Simulation summary

Task: estimate the DFT-r2SCAN result for H-doped β-Ga2O3 (C2/m, 2.78% of O sites substituted, 1.6×10²¹ cm⁻³) (periodic array of neutral dopants, site beside 3 Ga (1 of them tetrahedral), at the undoped r2SCAN lattice, site symmetry m) (remark: not checked against measurements; another form is close in energy, and other methods may prefer it).
Answer: lattice strain along a if the cell were freed 0.213 %, lattice strain along b if the cell were freed 0.413 %, lattice strain normal to a and b if the cell were freed 0.350 %, linear lattice strain per unit dopant concentration 2.05 Å^3 and calculated strain-only band gap change ΔEg on doping -0.077 eV